Simulation summary

Calculations on perovskite-type Mn$_4$C (space group No. 221) (+3.6% uniaxial deformation along [001], cell otherwise fixed) with DFT (r2SCAN) yield a net magnetization of 2.62 μB per atom.

Calculations on Al5GaSb5As (space group P1) with r2SCAN+D4+SOC yield a hole effective mass (harmonic mean over directions) of 0.190 m0.

With DFT (PBEsol), we obtain for cubic Pt$_7$Ni (space group No. 225) (-3% [111] uniaxial strain) a N(E) within ~0.2 eV of E$_F$ of 1.610 states/eV per atom, an electron spin polarization in an energy window around E$_F$ of -25.25 %, a largest atomic spin magnetic moment of 0.887 μ_B, a strain-induced change in total energy of 10.94 meV atom⁻¹ and a stress along the uniaxial loading direction (positive for tension) of -8.397 GPa.

Calculations on CaYCu2Ga (space group Imm2) with MACE-MPA-0 (machine-learned potential) yield an atomic volume of 20.4 Å³/atom.

With DFT (PBEsol), we obtain for rhombohedral LiCrSe$_2$ (space group No. 166) an average electron effective mass of 0.80 m0.

Calculations on sulvanite Cu$_3$NbS$_4$ (space group No. 215) with DFT (PBEsol) yield a formation energy from the elements of -0.63 eV atom⁻¹.

With DFT (r2SCAN), we obtain for Mn4GaAlN2 (space group P-6m2) a N(E) within ~0.2 eV of E$_F$ of 0.537 states/eV per atom, an electron spin polarization in an energy window around E$_F$ of 9.49 % and a largest atomic spin magnetic moment of 3.202 μ_B.

Calculations on Ga7AlTe3Se5 (space group P3m1) (+1.5% biaxial strain in the (0001) plane) with MN15 yield a computed VBM–CBM gap of 2.24 eV.

With DFT (PBEsol), we obtain for tetragonal Sc$_2$Pd$_9$Ga (space group No. 123) a K$_0$ of 175 GPa.

Calculations on monoclinic PtTaSe$_4$ (space group No. 12) with rev-vdW-DF2 yield a N(E) within ~0.2 eV of E$_F$ of 0.553 states/eV per atom.

Calculations on orthorhombic Nb$_5$VRhNi (space group No. 25) with AM05 (remark: doubtful: it includes the strain energy of another functional's geometry) yield a formation energy from the elements of -0.14 eV atom⁻¹.

With revPBE0, we obtain for rhombohedral ordered Mg$_{0.5}$Cd$_{0.5}$S$_{0.75}$Se$_{0.25}$ (space group No. 166) a computed VBM–CBM gap of 2.03 eV.